Computed values

Fe8Co2SnGe [I4/mmm] / r²SCAN+rVV10 / magnetization M 2.07 μ_B/atom
NiFeMn2 [Pmm2], under 4 GPa / MACE-MPA-0 (machine-learned potential) (remark: without LO-TO splitting) / highest-frequency Γ mode without LO–TO splitting 263 1/cm
GaNb2 [I4/mmm] / r²SCAN / density 8.257 g/cm3 / average nearest-neighbor distance ⟨d_NN⟩ 2.821 Å / a 3.438 Å / unit-cell parameter c 8.694 Å / average of the 10 shortest interatomic distances from the Ga site 2.840 Å
BiLaMg2O6 [R-3] / HISS / CBM effective mass 0.58 m_0
YNaSeTe [I2_12_12_1], under biaxial strain of +1.6% in the (001) plane, other dimensions fixed / HSEsol / calculated band gap 2.94 eV
AgNS3 [R3m] / r²SCAN+SOC / V/N 20.0 Å^3/atom
MgZn3Se3Te [P3m1], +1% biaxial strain in the (11-20) plane, other dimensions held / r²SCAN / elastic strain energy 2.023 meV atom⁻¹ / mean in-plane stress σ_∥ (positive = tensile) 1.263 GPa
ordered Ba0.5Sr1.5Ag2Se3 [Cm] / HSE / density 5.809 g/cm3 / average nearest-neighbor distance ⟨d_NN⟩ 2.840 Å / a 15.96 Å / b-axis length 4.325 Å / unit-cell parameter c 12.74 Å / ∠(a, c) of the conventional cell 121.9 degrees